La2NiO4 (Cmce), under 5 GPa
functional: PBEsol+DMFT
largest screened d-shell local moment in the paramagnetic phase: 1.777 μB
max. d-shell μ_inst: 1.848 μB